First-principles data

[HSE06] intermetallic TaAu5 [C2/m]: density of states within about 0.2 eV of the Fermi energy = 0.328 states/eV per atom
[HSE06] intermetallic Ba2Au3 [R-3m]: density of states within about 0.2 eV of the Fermi energy = 0.468 states/eV per atom, shear modulus (VRH average) = 13.98 GPa, E_Hill = 36.82 GPa, c11 = 61.11 GPa, c12 = 35.72 GPa, c13 = 23.01 GPa